DFT results

formula	symmetry	method	calculated E_gap [eV]
BaTe2O6	Cmcm, #63	HSE06+D3	3.50
AgIn3As2Se2	Fmm2	G0W0 with spin-orbit coupling	0.32